DFT results

compound; symmetry; method; electron DOS effective mass [m₀]; 300 K effective density of conduction-band states NC [per cm³]; E_CB2 − E_CB1 [eV]; mh [m₀]; valence band DOS mass [m₀]; valence band effective density of states Nv at room temperature [per cm³]
Sr₄SeS₃; P4/mmm; r2SCAN+rVV10; 0.93; 2.3e+19; 0.00; 0.85; 1.6; 5.1e+19